First-principles data

compound; system; method; remark; ⟨ICOHP⟩ of Cl–Ta bonds, added Cl bound to 1 Ta [eV]; ICOBI bond index of the Cl–Ta bonds, averaged over added Cl with Ta coordination number 1
TaN(100) slab (cubic polymorph), initially bare, with Cl surface coverage of 5.2 atoms per square nanometre; surface area of 0.77 nm² per cell; r2SCAN+rVV10; "from a provisional projection; r2SCAN+rVV10's magnetism here may be an artefact; the starting surface has a lower form"; -5.25; 0.83